Computed values

1. CuYO3 (space group #185): DFT (r2SCAN) density 5.46 g/cm³